{"compound": "N3 Ti1 Zr2", "space_group": "P-3m1", "method": "DFT (LDA)", "DOS within ~0.2 eV of E_F [states/eV per atom]": 0.330}
{"compound": "Al5 Ta1 Ti2", "space_group": "Pmm2", "method": "DFT-PBE", "DOS within ~0.2 eV of E_F [states/eV per atom]": 0.467}
{"compound": "BaCdSn2", "space_group": "Amm2", "method": "DFT-PBEsol", "DOS within ~0.2 eV of E_F [states/eV per atom]": 0.443, "average v_F [10⁵ m/s]": 6.019}
{"compound": "Ca1 O6 Re1 Sc1 Sr1", "space_group": "F-43m", "method": "DFT-PBEsol", "DOS within ~0.2 eV of E_F [states/eV per atom]": 0.414, "spin polarization near E_F [%]": 22.27, "highest spin moment of any atom [μB]": 0.275}
{"compound": "Al2 B2 N3 P1", "space_group": "Pmm2", "method": "rev-vdW-DF2", "DOS within ~0.2 eV of E_F [states/eV per atom]": 0.180}
{"compound": "Co1 Ni2 Ru3 Si3", "space_group": "P3m1", "system": "keeping the CoPt3Ni2Si3 lattice", "method": "DFT-PBE", "DOS within ~0.2 eV of E_F [states/eV per atom]": 1.075, "spin polarization near E_F [%]": -4.47, "highest spin moment of any atom [μB]": 1.649}
{"compound": "Sn2Ge3", "space_group": "Cm", "method": "DFT (LDA)", "DOS within ~0.2 eV of E_F [states/eV per atom]": 0.060}
{"compound": "Ag1 Cs1 F3", "space_group": "I4/mcm", "system": "biaxially strained by +0.8% in the (001) plane", "method": "DFT-PBEsol", "DOS within ~0.2 eV of E_F [states/eV per atom]": 0.221, "ΔE vs. the undeformed cell [meV atom⁻¹]": 0.260, "mean in-plane normal stress in the tension-positive convention [GPa]": 0.386}
{"compound": "Pt1 Zn1", "space_group": "P6_3/mmc", "method": "DFT-PBEsol", "DOS within ~0.2 eV of E_F [states/eV per atom]": 0.272}
{"compound": "vanadia (V2O5)", "space_group": "Cmmm", "system": "keeping the Ta2O5 lattice", "method": "DFT-PBE", "DOS within ~0.2 eV of E_F [states/eV per atom]": 0.356}
{"compound": "AlPbO2", "space_group": "P63/mmc", "method": "DFT-PBE", "DOS within ~0.2 eV of E_F [states/eV per atom]": 0.261}
{"compound": "TcN", "space_group": "P63/mmc", "method": "DFT-r2SCAN", "DOS within ~0.2 eV of E_F [states/eV per atom]": 0.615, "average v_F [10⁵ m/s]": 5.627}
{"compound": "rhombohedral LaCuO3", "method": "DFT-PBEsol", "DOS within ~0.2 eV of E_F [states/eV per atom]": 0.278}
{"compound": "Ga1 In1 Se2 Te1", "space_group": "R3m", "method": "DFT (LDA)", "DOS within ~0.2 eV of E_F [states/eV per atom]": 0.276}
{"compound": "Ge6 Ta2 W1", "space_group": "C222", "system": "[100] axis strained by -4.5%, remaining dimensions unchanged", "method": "DFT (LDA)", "DOS within ~0.2 eV of E_F [states/eV per atom]": 0.315}
{"compound": "B1 niobium(IV) carbide", "method": "DFT-PBE", "DOS within ~0.2 eV of E_F [states/eV per atom]": 0.367, "average v_F [10⁵ m/s]": 8.108}
{"compound": "Mo1 Se4 Ti1", "space_group": "P-6m2", "method": "DFT-PBE", "DOS within ~0.2 eV of E_F [states/eV per atom]": 0.219}
{"compound": "Ge6 Nb1 Ti2", "space_group": "C222", "system": "biaxially strained by -1% in the (010) plane", "method": "TPSS", "DOS within ~0.2 eV of E_F [states/eV per atom]": 0.333, "ΔE vs. the undeformed cell [meV atom⁻¹]": 3.634, "mean in-plane normal stress in the tension-positive convention [GPa]": -3.542}
{"compound": "NbW3C2N2", "space_group": "Pmm2", "method": "MS2", "DOS within ~0.2 eV of E_F [states/eV per atom]": 0.229}
{"compound": "C1 Ge1 Sn2", "space_group": "P6_3mc", "method": "LAK", "DOS within ~0.2 eV of E_F [states/eV per atom]": 0.148}
{"compound": "hcp Ir", "space_group": "P63/mmc", "method": "DFT-PBE", "DOS within ~0.2 eV of E_F [states/eV per atom]": 1.215, "average v_F [10⁵ m/s]": 5.163}
{"compound": "rhombohedral elemental antimony", "system": "biaxially strained by -0.5% in the (0001) plane", "method": "DFT-PBEsol", "remark": "doubtful", "DOS within ~0.2 eV of E_F [states/eV per atom]": 0.082}
{"compound": "Ni1 Sc1", "space_group": "Pm-3m", "system": "biaxially strained by -1.5% in the (001) plane", "method": "WC", "remark": "doubtful: the k-mesh, or the interpolation on it, may be too coarse", "DOS within ~0.2 eV of E_F [states/eV per atom]": 0.652}
{"compound": "Ir2 Si1", "space_group": "P6_3/mmc", "method": "WC", "DOS within ~0.2 eV of E_F [states/eV per atom]": 0.492}
{"compound": "Ge1 Sn1 Te2", "space_group": "Pmn2_1", "system": "biaxially strained by -1.5% in the (010) plane", "method": "rVV10", "remark": "doubtful", "DOS within ~0.2 eV of E_F [states/eV per atom]": 0.045}
{"compound": "Mo1 Re1 S4", "system": "2D sheet, in-plane strain: +1.5%, biaxial", "method": "DFT-PBEsol", "DOS within ~0.2 eV of E_F [states/eV per atom]": 0.543, "ΔE vs. the undeformed cell [meV atom⁻¹]": 4.601, "mean normal membrane stress (tension positive) [N/m]": 1.493}
{"compound": "Al5Co2MnPtIr", "space_group": "Pm", "method": "DFT-PBEsol", "DOS within ~0.2 eV of E_F [states/eV per atom]": 0.431, "spin polarization near E_F [%]": -40.40, "highest spin moment of any atom [μB]": 1.064}
{"compound": "N3 W4", "space_group": "I4/mmm", "system": "at p = 4 GPa", "method": "DFT-PBE", "DOS within ~0.2 eV of E_F [states/eV per atom]": 0.687}
{"compound": "Cd1 Cr1 Se2", "space_group": "R3m", "system": "-2% [11-20] uniaxial strain", "method": "DFT-PBE", "DOS within ~0.2 eV of E_F [states/eV per atom]": 0.490, "average v_F [10⁵ m/s]": 3.094, "spin polarization near E_F [%]": 100, "highest spin moment of any atom [μB]": 3.960}
{"compound": "Re2 S5 Se1 Ta1", "system": "2D sheet, uniaxially strained in-plane by +2.4%, normal to a shortest lattice vector", "method": "DFT-PBE", "remark": "doubtful: the average over energy may be far from the value at the Fermi level itself, and can even change the other way", "DOS within ~0.2 eV of E_F [states/eV per atom]": 0.382}
{"compound": "Ni1 Pd1 Si2", "space_group": "P2_1/m", "system": "biaxially strained by -0.75% in the (001) plane", "method": "DFT-PBE", "DOS within ~0.2 eV of E_F [states/eV per atom]": 0.343, "ΔE vs. the undeformed cell [meV atom⁻¹]": 1.254, "mean in-plane normal stress in the tension-positive convention [GPa]": -1.828}
{"compound": "Au1 In1 S2", "space_group": "P3m1", "method": "DFT (LDA)", "DOS within ~0.2 eV of E_F [states/eV per atom]": 0.193}